compound, symmetry, theory, highest longitudinal-optic (LO) polar mode frequency [cm⁻¹]
Cs2Pd3S4 (cesium palladium sulfide), Fmmm, r2SCAN and r2SCAN+rVV10, 315
MoSe4Te4W3, P3m1, r2SCAN and r2SCAN+rVV10, 298
Mg2MnN2 (magnesium manganese nitride), C2/m, r2SCAN and HSE06, 720
Zn3Mn9O16 (zinc manganese oxide), P-4m2, r2SCAN+U and HSE06, 721